Simulation summary

crystal, case, method, remark, mean interatomic distance of the N-Hf bonds to the surface [angstrom], mean Bader charge of the largest adsorbed fragment of a molecule [e], "change in cell dipole moment relative to the uninhibited surface, positive with the positive end outward [e Å]"
amorphous HfO₂ surface with an OH density of 6.7 nm⁻², "full inhibitor layer of benzotriazole (bound by benzotriazole + OH* → C6H4N3* + H2O), 1.19 nm² surface unit cell, packing density 4.2 molecules/nm²", r²SCAN+rVV10, one patch of a glass that a learned potential made, 2.37, -0.73, 0.21